First-principles data

Compound	Case	Functional	Net magnetic moment [μB per atom]
Co₆FeNi₂	thin (001)-oriented layer, about 10 Å thick (on the ordered crystal's own axes)	DFT-LDA	1.49